Simulation summary

Crystal	Symmetry	Case	Theory	Remark	Result
NiSi	Pnma, #62	interstitial vanadium diffusion, lattice constants ordered as b < a < c	RPBE on r2SCAN geometries	not checked against measurements	migration barrier (along [010]) 2.34 eV; upper bound on the migration barrier (within the (001) plane) 2.41 eV; upper bound on the migration barrier (in all three dimensions) 2.49 eV; solution energy at the highest saddle (against bulk V) 3.98 eV; energy of the true interstitial above the lowest form, where it takes a host atom's site 1.67 eV; migration barrier as a true interstitial, never resting on a host atom's site 0.74 eV
diffusion of the O self-interstitial along the (10-14) twin boundary in corundum Al2O3	-	charge 0	HSE06	the same calculation in r2SCAN missed its lab check	migration barrier (along [-12-10]) 2.27 eV; migration barrier (along [-2021]) 2.27 eV; migration barrier in the easiest direction minus the bulk's 0.78 eV; migration barrier in the easiest direction minus the bulk's, plus the segregation energy -1.34 eV
RuSi	Pm-3m	Pt migration by the vacancy mechanism, on Si's site, paired with a vacancy of Si	r2SCAN	not checked against measurements; an upper bound; activation energies built on it missed their lab check	migration barrier (in all three dimensions) 2.58 eV; top of the highest hop in which the guest moves (above the lowest guest-vacancy pair) 1.63 eV
diffusion of the interstitial N in bulk tetragonal WSi2	-	-	RPBE	the same calculation in r2SCAN missed its lab check	migration barrier 0.81 eV
rhombohedral perovskite LaAlO3	-	interstitial vanadium diffusion, path: the lowest for long-range travel along one line, charge +2	HSE06	not checked against measurements	migration barrier 0.99 eV
Re	P6_3/mmc, #194	vacancy-mediated Hf diffusion, substituting for Re, as a complex with a vacant Re site	RPBE on r2SCAN geometries	not checked against measurements	migration barrier (within the (001) plane) 1.60 eV; upper bound on the migration barrier (in all three dimensions) 1.70 eV; top of the highest hop in which the guest moves (above the lowest guest-vacancy pair) 0.13 eV; solute-vacancy binding energy (positive if they attract) 0.51 eV
ZrSi2	Cmcm	Zn migration by the vacancy mechanism, on Si's site, paired with a vacancy of Si, axes c < a < b	RPBE on r2SCAN geometries	not checked against measurements; activation energies built on it missed their lab check	migration barrier (along [001]) 1.22 eV; upper bound on the migration barrier (within the (010) plane) 1.33 eV; upper bound on the migration barrier (in all three dimensions) 1.75 eV; top of the highest hop in which the guest moves (above the lowest guest-vacancy pair) 1.21 eV
rutile GeO2	P42/mnm	S migration by the vacancy mechanism, path: the lowest for long-range travel, on O's site, paired with a vacancy of O, charge 0	HSE06	not checked against measurements	migration barrier 3.92 eV
WC	P-6m2, #187	Sn_i diffusion	RPBE on r2SCAN geometries	not checked against measurements	migration barrier (within the (001) plane) 2.65 eV; solution energy at the highest saddle (against bulk Sn) 16.14 eV
Ni	-	Ni-vacancy-assisted migration of Ni-site Cr, path: the lowest for long-range travel	RPBE	-	migration barrier 1.01 eV
Ta2AlC	P6_3/mmc, #194	vacancy-mediated Sb diffusion, substituting for Al, as a complex with a vacant Al site	optB86b-vdW on r2SCAN geometries	not checked against measurements; activation energies built on it missed their lab check	migration barrier (within the (001) plane) 0.70 eV; top of the highest hop in which the guest moves (above the lowest guest-vacancy pair) 0.53 eV
Zr	P6_3/mmc, #194	vacancy-mediated Bi diffusion, substituting for Zr, as a complex with a vacant Zr site	optB86b-vdW on r2SCAN geometries	not checked against measurements	migration barrier (within the (001) plane) 0.72 eV; upper bound on the migration barrier (in all three dimensions) 0.88 eV; top of the highest hop in which the guest moves (above the lowest guest-vacancy pair) 0.72 eV; solute-vacancy binding energy (positive if they attract) 0.26 eV